Calculated properties

* C2H6 adsorbed on Al/Cu-terminated η2-CuAl(001) (axes b < c < a): rev-vdW-DF2 (remark: this method missed its lab check) adsorption energy E_ads (negative = bound) -0.22 eV, reaction energy of formation from gaseous CH4 and gaseous H2 0.49 eV
* MoCl4 + GeH4 → MoH(GeH3)Cl4 (gas phase, oxidative addition): CCSD(T)//ωB97X-D3(BJ) (remark: the same calculation in ωB97M-V missed its lab check on activation energies; part of the path wasn't followed, so the barrier may be higher; its basis overbinds saddles with such heavy atoms, so the barrier is probably too low) ΔH‡ (298 K, singlet, vs. separated reactants) 107.4 kJ/mol
* Ge diffusion along the Σ5 (310)[001] symmetric tilt grain boundary in fcc Rh: r2SCAN (remark: this method missed its lab check) activation energy for migration of the Ge–vacancy pair on Rh sites along [001] 0.98 eV, activation energy for migration of the Ge–vacancy pair on Rh sites along [1-30] 1.04 eV
* wurtzite GaN with Mg on 8.33% of the cation sites and Sn on 8.33% of the cation sites, stress-free, one quasi-random Ga40Mg4Sn4N48 cell, uniform polarization reversal through the layered hexagonal structure: r2SCAN (remark: the same calculation in r2SCAN+rVV10 missed its lab check; real films switch at far lower fields) intrinsic switching field from the maximum slope of the energy path, forward 35.4 MV/cm, Ec,int from the path's maximum slope, backward direction 34.2 MV/cm
* low-cristobalite SiO2(101) carrying 4.9 single (Q³) SiOH groups per 100 Å², reaction O-Si(SiCl3)Cl2* + H2 → O-SiH(SiCl3)Cl* + HCl (co-reactant's ligand exchange; following O-H* + Si2Cl6 → O-Si(SiCl3)Cl2* + HCl; the grafted Si is bonded to one O of the surface; SiCl3 = trichlorosilyl), 1.63 nm² surface cell: r2SCAN+rVV10 new Si-H bond length in the product 1.48 Å
* interstitial H in the Pd(111) subsurface, 10.1 H/nm² adlayer (6 per cell), weakest-bound atom placed in its most stable position 2.15 to 4.3 Å beneath the surface, all others adsorbed: rev-vdW-DF2 (remark: this method missed its lab check on pure metals) energy difference ΔE with respect to H at the surface adsorption site 0.45 eV
* gas-phase abstraction Ir(CH3NC(CH3)NCH3)(CO)2 + NH2 → Ir(CH3NC(CH3)NCH2)(CO)2 + NH3, Me-amd: N,N'-dimethylacetamidinate: ωB97X-D3(BJ) net atomic charge of Ir in the first product by Hirshfeld partitioning 0.03 e, N-H bond length in the second product (bond formed by the reaction) 1.01 Å, N-H Mayer BO (bond formed, product 2) 1.00, N Hirshfeld charge (product 2) -0.33 e
* first transition state in the aqueous cleavage of the Si-Si bond of SiH(OH)-SiH2 in the ring SiH(OH)(SiH2)5 (a cluster model of amorphous silicon) by OH⁻, 3 further explicit waters, etchant at 1 mol/L, associative path; at this point: Si-O forms: B3LYP-D4/C-PCM interatomic distance r(Si-Si) for the bond to the departing group 2.348 Å, absolute value of the imaginary frequency 128 cm⁻¹, length of the partially formed Si-O bond 2.370 Å, ∠(forming bond, bond to LG) 82 °